Simulation summary

single gas-phase pair of neutral Li and Mo atoms, b = 0 trajectory on the lowest electronic state found, as a function of relative translational energy; scalar-relativistic LDA (remark: not checked against measurements); r_min at 1 eV 1.773 Å; r_min at 3 eV 1.548 Å; r_min at 10 eV 1.206 Å; r_min at 30 eV 0.964 Å; r_min at 100 eV 0.707 Å; r_min at 300 eV 0.4994 Å
In-Ga-Zn oxide (amorphous, 4:2:3 metal atomic ratio), O atom (bonded to 2 In and 1 Ga; 3.95 Å from the defect) at interstitial H (charge -1; as a hydroxyl; nearest metals Zn at 2.3 Å, Ga at 2.5 Å, Zn at 2.6 Å, In at 2.8 Å and Zn at 2.9 Å); LAK on r2SCAN geometries (remark: such values missed their lab check; a learned potential made the glass; it may ionize in a larger cell; metals trap two of the electrons, and in HSE06 such forms are almost never as stable as charge +1; includes a lasting rearrangement of the glass); ¹⁷O NMR quadrupolar coupling parameter C_Q 4.93 MHz